[r²SCAN+rVV10] ordered GeSe0.75S0.25 in P-1: in-plane electron effective mass = 1.0 m_0, me* (DOS) = 0.70 m_0, effective conduction band density of states (300 K) = 1.5e+19 cm⁻³, energy difference between the first and second conduction bands = 0.26 eV, hole mass = 1.0 m_0, in-plane hole effective mass = 1.5 m_0
[r²SCAN+rVV10] InOF in Pmmn: in-plane electron effective mass = 0.28 m_0, me* (DOS) = 0.30 m_0, effective conduction band density of states (300 K) = 4e+18 cm⁻³, energy difference between the first and second conduction bands = 3.89 eV, hole mass = 1.7 m_0, in-plane hole effective mass = 1.2 m_0
[r²SCAN+U+rVV10] Fe3(O2)4(PO4)2 in P-1: in-plane electron effective mass = 9.5 m_0, me* (DOS) = 8.9 m_0, effective conduction band density of states (300 K) = 6.6e+20 cm⁻³, gap to the next-higher conduction band in the same spin channel = 0.03 eV, hole mass = 33 m_0, in-plane hole effective mass = 22 m_0
[r²SCAN+rVV10] Ni(SCN)2 in C2/m: in-plane electron effective mass = 2.5 m_0, me* (DOS) = 9.8 m_0, effective conduction band density of states (300 K) = 7.8e+20 cm⁻³, gap to the next-higher conduction band in the same spin channel = 0.48 eV, hole mass = 1.1 m_0, in-plane hole effective mass = 0.76 m_0